compound	space group	case	method	calculated band gap [eV]	observed
CdB2O4	I4/m	ε_[001] = -3.6%, uniaxial	LDA	2.74	-
MgCd3O4 (magnesium cadmium oxide)	Cmmm	P2/m ordering	HSE06	1.34	-
NbRu5Al4	P4/mmm	at 5 GPa	r²SCAN	0.00	-
intermetallic Ti3Pt4Bi4	I-42m	(100)-plane biaxial strain: -1%	HSE06	0.84	-
SrTi3O7	P21/m	-	evGW0@r²SCAN	4.82	-
ScGaNb2O8 (scandium gallium niobium oxide)	P-1	-	r²SCAN0	5.98	-
CoTeBr	P21/m	-	vdW-DF2	0.40	-
Lu2Cu2SrPbS6	Amm2	-	HSE06	2.59	-
intermetallic Ni3AgCuAl3	Pmm2	-	r²SCAN	0.00	-
BaAl2TiO6 (barium aluminum titanium oxide)	R-3	-	DD-r²SCANH	6.48	-
CuIn5S4Se4	P-42m	-	M06	1.88	CuIn5S4Se4 (phase not stated): band gap 1.3 eV (film, spray-pyrolysed)
Fe6CoSi7	P4/mmm	-	HSE06	0.00	-